DFT results

When a Zr atom occupying a La lattice site (Zr_La) in MgLa2Zn (P4/mmm) (1 out of 16) is calculated with r²SCAN, the ΔE_sub is 0.90 eV.